| Formula | Symmetry | System | Theory | Remark | Result |
|---|---|---|---|---|---|
| Ge5SiN8 | I-4, No. 82 | V_Ge[0] center (site 2 of 2), 28-atom host supercell | GGA-PBEsol | - | total spin moment per cell 4.001 μB; max. atomic spin moment ms 0.478 μB |
| Ge2Si | I-4m2 | neutral Si vacancy, 30-atom cell | GGA-PBE | - | mean outward displacement of first-shell atoms from the defect site -0.276 Å; maximum host-atom displacement 0.323 Å |
| SiGe7 | Amm2, No. 38 | Al_Ge center (site 4 of 5), 1 out of 28 | r²SCAN | - | substitution energy E_sub 0.17 eV |
| IrPt3Si4 | Pm, No. 6 | Ni_Ir center, 1 out of 4 | r²SCAN | - | density of states within about 0.4 eV of the Fermi energy 0.218 states/eV per atom |
| rock salt CsCl (001) | - | 10.6 Å thick film | PW91 | doubtful: it includes the strain energy of another functional's geometry | surface energy per unit area 0.09 J m⁻² |
| Au3Cu | P4/mmm | (110) surface, 4.1 Å film | GGA-PBEsol | - | density of states within about 0.2 eV of the Fermi energy 0.364 states/eV per atom |
| SnSiO4 | Pc, No. 7 | - | MACE-MPA-0+D3(BJ) (machine-learned potential) | - | frequency of the lowest Γ-point optical mode (negative values denote imaginary frequencies) 77.34 1/cm |
| GeSi5N8 | I-4, No. 82 | Sb_Si center (site 2 of 2), 1 out of 10 | MACE-MPA-0 (machine-learned potential) | - | substitution energy E_sub 4.84 eV |